1. amorphous InGaZnO₄ with a low mass density of 5.53 g cm⁻³, Ga atom (bonded to 4 O; 3.26 Å from the defect) at an O vacancy (charge +2; the missing O was bonded to 1 In and 3 Zn; nearest metals Zn at 2.1 Å, In at 2.2 Å, Zn at 2.7 Å, Zn at 2.8 Å and Ga at 3.3 Å): LAK on r²SCAN geometries (remark: such values missed their lab check; a learned potential made the glass) quadrupole coupling C_Q of ⁷¹Ga -7.8 MHz